According to r2SCAN+rVV10, a freestanding Hf0.5Zr0.5O2 membrane with (111) faces and 6 cation layers, derived from the monoclinic P21/c polymorph (Hf and Zr in alternate planes, bare, doped with 1 Ti for Hf per 49 Å² cell, dopants in the second cation layer) (remark: not checked against measurements) has a mean effective co-ordination number of titanium of 5.5, an average Ti–ligand distance in the first coordination shell of 1.982 Å, an average net Bader charge per Ti atom of 2.34 e and a mean change of the bond vectors well away from the dopants of 0.01 Å.